Computed values

compound & case & theory & remark & result \\
\hline
reaction TiCp(NH)Cl3* → TiCpCl3* + NH* on N/Ti-terminated TiN(100) & - & optB88-vdW//rev-vdW-DF2 & this method puts whole depositions too far uphill & reaction energy for separately adsorbed reactants and products 1.64 eV \\
decomposition of adsorbed RuO(CH2CHCHCH2) to adsorbed RuO and adsorbed CH2CHCHCH2 on the Ru(10-11) surface & - & RPBE//rev-vdW-DF2 & this method puts whole depositions too far uphill & reaction energy for separately adsorbed reactants and products 0.08 eV \\
hydroxyl-terminated α-Al2O3(0001), 15.3 bridging OH per nm² & reaction O-H* + Ta(NMe2)5 → O-Ta(NMe2)4* + HNMe2 (first ligand exchange), 1.37 nm² supercell & rev-vdW-DF2//r2SCAN+rVV10 & not checked against measurements; other bonds change too & net reaction energy including product desorption, from separated reactants to separated products -0.07 eV \\
Al(C2H5)3I* → Al(C2H5)3* + I* on the Al-terminated Al3Ta(110) surface & - & RPBE//rev-vdW-DF2 & this method puts whole depositions too far uphill & reaction energy for separately adsorbed reactants and products -0.10 eV \\
bond scission of adsorbed BHF2 that gives BF2* and H* on molybdenum (111) & - & r2SCAN+rVV10//rev-vdW-DF2 & not checked against measurements & reaction energy for separately adsorbed reactants and products -0.18 eV \\
chlorination of Al(CH3)3* to Al(CH3)3Cl* by adsorbed scandocene chloride leaving Cp2Sc* on the Al/Sc-terminated (111) face of Al3Sc & - & rev-vdW-DF2 & this method puts whole depositions too far uphill; an adsorbate has partly split & reaction energy for separately adsorbed reactants and products 0.40 eV \\
Si3H8* → SiH3SiHSiH3* + H* on the Si-terminated NiSi2(111) surface & - & rev-vdW-DF2 & not checked against measurements & reaction energy for separately adsorbed reactants and products -0.76 eV \\
RuCl4(ad) + Al(N(CH3)2)2(ad) → RuCl3(ad) + Al(N(CH3)2)2Cl(ad) on RuAl(100) (Al-terminated) & - & rev-vdW-DF2 & this method puts whole depositions too far uphill; a bond is so stretched that an adsorbate may be little more than its pieces & reaction energy for separately adsorbed reactants and products -0.77 eV \\
P-doped amorphous SiO2 (PSG) with eight Si atoms for every P atom (simulation cell Si32P4O74) & reaction Si-O + NH3 → Si-NH2 + H-O of one molecule with one Si-O bond, one representative site, d(Si–O) = 1.6 Å, ∠Si–O–Si = 161°, attacked Si bound to 4 O, leaving O to 2 Si & rev-vdW-DF2 on r2SCAN+rVV10 geometries & the same calculation in r2SCAN+rVV10 missed its lab check on reaction energies; the glass is a bond-switching model; other bonds change too; the attacked bond doesn't fully break & energy of the product minus that of the free molecule plus the empty glass 0.67 eV \\
clean W(110) & reaction HfCl4 → HfCl3* + Cl* at a full inhibitor layer of (dimethylamino)dimethyl(octyl)silane (bound by SiMe2(nOct)(NMe2) → SiC11H26N* + CH3*; 1.3 per nm²), surface cell area 1.48 nm² & rev-vdW-DF2//r2SCAN+rVV10 & not checked against measurements & energy change of reaction from isolated reactants to adsorbed products -1.29 eV \\
2×1-reconstructed Si(100) with both atoms of each dimer terminated by one H apiece & reaction Si-H* + Mo(NMe2)4 → Si-NMe2* + MoH(NMe2)3 (Mo(NMe2)4 = tetrakis(dimethylamido)molybdenum), surface cell area 1.18 nm² & rev-vdW-DF2//r2SCAN+rVV10 & not checked against measurements & net reaction energy with reactants and products at infinite separation 0.36 eV \\
hydroxylated HfO2 (monoclinic) (-111), 2.3 terminal + 2.3 bridging OH/nm^2 & reaction O-H* + O-Hf(MeCp)2(OMe)* → (O)2Hf(MeCp)2* + MeOH (later ligand exchange; following O-H* + Hf(MeCp)2Me(OMe) → O-Hf(MeCp)2(OMe)* + CH4; the grafted Hf is bonded to one O of the surface), 1.31 nm² supercell & r2SCAN+rVV10 & not checked against measurements & E_rxn to the isolated products, best site sampled 1.69 eV \\
a-SiO2, 1.4 free OH per square nanometre & ligand transfer O* + Hhfac → O-H* + hfac*, which hands hfac to a top Si atom (originally bonded to 4 O), 1.45 nm² supercell & HSE06-D3(BJ)//r2SCAN+rVV10 & not checked against measurements; one patch of a glass that a learned potential made; other bonds change too; the site is in a strained three-membered ring; the surface is metastable, as it has a lower form & energy change from the separated reactants to the product -1.40 eV \\
otherwise clean Ge(001)-2×1 in which the first atom's dimer partner is one C atom & reaction H* + H* → H2(g) (recombinative desorption) at neighbouring atoms of two dimers in one row (Ge-H and Ge-H), 2.56 nm² supercell & rev-vdW-DF2//r2SCAN+rVV10 & not checked against measurements; its electronic state is in doubt & net reaction energy to the desorbed, separated products 0.46 eV \\
CH3CH(CH3)NCCH3* → CH3CH(CH3)NCCH2* + H* on Ni/Si-terminated NiSi(111) & - & rev-vdW-DF2 & not checked against measurements & reaction energy for separately adsorbed reactants and products 0.02 eV \\
RhH(PF3)4(ad) + H(ad) → Rh(PF3)4(ad) + H2(ad) on RhSi(011) (MnP prototype, Si termination, b < a < c) & - & RPBE//rev-vdW-DF2 & this method puts whole depositions too far uphill & reaction energy for separately adsorbed reactants and products 0.80 eV \\